| Compound | Symmetry | Functional | Remark | Bulk modulus [GPa] |
|---|---|---|---|---|
| orthorhombic CdSr2Sb2 | Cmc21 | MACE-MPA-0 (machine-learned potential) | - | 27 |
| tetragonal GaZnMn2 | I4/mmm | PET-OMat-S (machine-learned potential) | - | 89 |
| monoclinic ZnCuSrAs2 | C2 | PET-OMAD-S (machine-learned potential) | - | 61 |
| SrCaTe4 | P4/nbm | PET-OMat-S (machine-learned potential) | - | 34 |
| monoclinic Ag3Au8 | C2/m | EAM (force field) | - | 154 |
| cubic Cu2Pd6B | Fm-3m | r²SCAN | - | 170 |
| wolframite-type MoMgO4 | - | SevenNet-l3i5 (machine-learned potential) | - | 129 |
| hexagonal Fe3SiTe2 | P63/mmc | rVV10 | - | 49 |
| cubic Ga3Pu | Pm-3m | r²SCAN | doubtful | 87 |
| In3CuAl3Ge2 | P-62m | PBEsol | - | 69 |
| orthorhombic Bi2ScSb | Cmc21 | r²SCAN | - | 52 |
| Sr4CuAuAs2 | I4mm | SevenNet-l3i5 (machine-learned potential) | - | 35 |
| monoclinic Co7Li4O16 | P21 | PET-OMat-S (machine-learned potential) | - | 103 |
| B2AsN | P-4m2 | GFN1-xTB (tight binding) | - | 236 |
| tetragonal AuOs2Y3 | P4/mmm | SG4 | - | 121 |
| monoclinic TlLa2NaS4 | P2/m | PET-OMat-S (machine-learned potential) | - | 39 |